We ran r2SCAN+rVV10 on C4H6CdN8S2 (P2_1/c, No. 14) and found that its elastic constant (C46) is 2.4 GPa.

We ran r2SCAN on Mn4InC2As (P-6m2, No. 187) and found that its volume is 12.1 Å³ per atom.

When Y3CuS (Pnma, No. 62) is calculated with r2SCAN, the states at the Fermi level per eV per atom of its element (Y 4d) is 0.62, the states at the Fermi level per eV per atom of its element (Cu 3d) is 0.060 and the states at the Fermi level per eV per atom of its element (S 3p) is 0.042.

When Co2GaGe2 (P-3m1) is calculated with r2SCAN, the nearest neighbours (Co–Ge) is 2.36 Å and the nearest neighbours (Co–Ga) is 2.45 Å.

When SrPdS2 (Cmcm, No. 63) is calculated with r2SCAN, the nearest neighbours (Pd–S) is 2.37 Å and the nearest neighbours (Sr–S) is 2.97 Å.

When K3CeP2S8 (P2_1/c, No. 14) is calculated with r2SCAN+rVV10 shifted to the HSE06 gap, the refractive index at long wavelengths is 1.94, the electronic permittivity is 3.78, the refractive index at 589 nm is 1.98, the birefringence at long wavelengths is 0.018, the birefringence at 589 nm is 0.022 and the Abbe number is 34.

When Ca8SnGe2 (C2/m) is calculated with r2SCAN, the electrons per atom (filled shells, Ge 4p) is 4.4 and the band centre from the Fermi level (filled shells, Ge 4p) is -2.07 eV.

We ran r2SCAN on HfRuZn4 (F-43m, No. 216) and found that its distance to the next valence band is 1.08 eV.

We ran r2SCAN+rVV10 on CsCuS6 (P-1) and found that its bulk modulus is 19 GPa.

We ran r2SCAN on Sc3MnGa5 (Amm2) and found that its states at the Fermi level per eV per atom of its element (Sc 3d) is 0.86, its states at the Fermi level per eV per atom of its element (Mn 3d) is 1.14, its states at the Fermi level per eV per atom of its element (Ga 4s) is 0.029 and its states at the Fermi level per eV per atom of its element (Ga 4p) is 0.18.

We ran r2SCAN+U on Ba4Y2Fe2O11 (Pmc2_1, No. 26) and found that its electron mass (along c) is 3.9 m_e, its electron mass (along b) is 10 m_e and its electron mass (along a) is 13 m_e.

When KAlF4 (P4/mbm) is calculated with r2SCAN, the gap slope with pressure is 111 meV/GPa, the calculated gap slope with log volume is -6.20 eV, the calculated least direct gap slope with log volume is -6.17 eV and the hydrostatic bulk modulus is 55.7 GPa.